When Cr2TiHf2N5 in Imm2 is calculated with SevenNet-0 (machine-learned potential), the volume is 10 Å³ per atom.

We ran r2SCAN on cubic V3Mn in Pm-3n and found that its lattice constant a is 4.639 Å.